Simulation summary

one-shot HSE06 on r2SCAN+rVV10 orbitals and geometries run on freestanding (101)-oriented HfO2 thin film 8 cation layers thick, cut from the ferroelectric orthorhombic Pca2_1 phase, polar direction c, strained -1.5% along both in-plane directions, compensating ions added per 35 Å² cell: 1 OH⁻ on the positive side, 1 H⁺ on the negative side (remark: not checked against measurements; rough, as the bare film leaves this phase) finished: reaction energy ΔE per +/− charge pair deposited on the surfaces of the adsorbate-free slab, with H2O as reactant (negative if downhill) = -2.580 eV
r2SCAN on r2SCAN+rVV10 geometries run on freestanding (011)-oriented Hf0.5Zr0.5O2 thin film 8 cation layers thick, cut from the ferroelectric orthorhombic Pca2_1 phase, polarization along c, alternating Hf and Zr planes, 1×2 supercell, 1 O²⁻ moved from the negative to the positive surface per 75 Å² cell (remark: not checked against measurements; rough, as the bare film leaves this phase) finished: energy change ΔE on adding charges to the faces of the bare film, per pair (negative if exothermic) = 2.358 eV
r2SCAN+rVV10 run on freestanding (101)-oriented ZrO2 thin film 12 cation layers thick, cut from the ferroelectric orthorhombic Pca2_1 phase, spontaneous polarization along c, positive termination gains 1 F⁻ and negative termination has 1 O swapped for F, both per 37 Å² (remark: not checked against measurements; rough, as the bare film leaves this phase) finished: surface charge-pair formation energy E_f with respect to the clean film (per pair, HF in, H2O out, favorable if negative) = -4.041 eV